Calculated properties

At the hybrid DFT (HSE06) level, Ti₂N in P3̄m1, no. 164 shows an electronic density of states near the Fermi level (within about 0.2 eV) of 0.680 states/eV per atom and an average Fermi velocity of 3.118 10⁵ m/s.
According to DFT (PBEsol), ZnRu₃V₂ in P4/mmm, no. 123 (-2.4% uniaxial deformation along [001]) has an electronic density of states near the Fermi level (within about 0.2 eV) of 0.682 states/eV per atom, a strain energy of 6.454 meV per atom and a uniaxial stress σ (positive in tension) of -6.505 GPa.
At the SCAN level, Zn₂ScY in Fm3̄m, no. 225 shows an electronic density of states near the Fermi level (within about 0.2 eV) of 0.851 states/eV per atom and an average Fermi velocity of 3.579 10⁵ m/s.
At the DFT (PBEsol) level, Ca2Rh2Hg in Immm (on the lattice of Ca2Rh2Zn) shows an electronic density of states near the Fermi level (within about 0.2 eV) of 0.549 states/eV per atom.